monoclinic As$_2$Se$_3$, Te on the Se site, on the 4e site with 2 As neighbours at a mean 2.45 Å by DD-RSH-CAM (remark: this charge state isn't settled) => distance from the Te atom to its nearest neighbour, As (charge -2) 2.63 Å, displacement of the Te atom from the lattice site (charge -2) 0.32 Å